First-principles data

With r2SCAN, we obtain for Co2NiCu3Zn3Al3 (Cmm2) a mass per unit volume of 7.328 g/cc, a mean NN distance of 2.473 Å, a lattice constant a of 4.125 Å, a unit-cell parameter b of 12.37 Å, a cell parameter along the c axis of 5.723 Å and an average distance d_avg from Ni to the 8 nearest atoms of 2.482 Å.